crystal & symmetry & case & functional & calculated lowest direct band-gap energy E_dir [eV] & experimental value \\
\hline
tetragonal AuGaSiSe₄ & #82 & - & DFT-HSE06 & 2.142 & - \\
rhombohedral Mg₂Zn₂SSe₃ & #160 & - & evGW0@r2SCAN & 3.272 & - \\
orthorhombic GaAl₃P₂As₂ & #25 & 1.5 GPa & r2SCAN50 & 4.157 & - \\
cubic aluminium vanadate & #216 & 1.5 GPa & HSE12s & 5.588 & - \\
rhombohedral tellurium trioxide & #167 & uniaxial strain ∥ [0001]: +1.6%, transverse dimensions constant & DD-PBE0 & 2.965 & - \\
B1 gallium nitride & - & +1% [001] uniaxial strain & DFT-HSE06 & 3.965 & unstrained GaN (wurtzite, P63mc): band gap = 3.3 eV \\
tetragonal Ba₂LuO₃F & #129 & - & DSH & 6.634 & - \\
trigonal HfSi₄C₅ & #156 & - & RS-DDH & 2.004 & - \\
orthorhombic Y₂Sc₂GaN₅ & #71 & - & RS-DDH & 1.625 & - \\
Al3NAs2 & I-4m2 & +1.5% uniaxial strain along [110] & DFT-PBEsol & 0.281 & - \\
tetragonal Li₄OBr₂ & #139 & uniaxial strain ∥ [110]: +2.25%, transverse dimensions constant & DD-RSH-CAM & 7.722 & - \\
hexagonal ScSeF & #194 & - & GW (G₀W₀@r2SCAN) & 2.356 & - \\